According to r²SCAN, an O vacancy with added N near the interface of amorphous HfO2 on amorphous SiO2 (2.0 Å into the amorphous HfO2 from interface 1) (remark: one site in one model; the glass itself may hold the carrier; the passivant doesn't stay bonded at the defect; the defect moves or rebonds away from this site; a nearby site is lower; a lower state of another sort isn't counted; includes a wider rearrangement of the stack; an unsure charge correction; the same calculation in HSE06 missed its lab check) has a transition level above valence band of amorphous HfO2 (+5/+4) of 0.25 eV.